Ga2Y3ScN6 in No. 156 was studied in DFT (r2SCAN) (remark: without LO-TO splitting), where its maximum zone-center phonon frequency (no LO-TO splitting) equals 690 cm-1.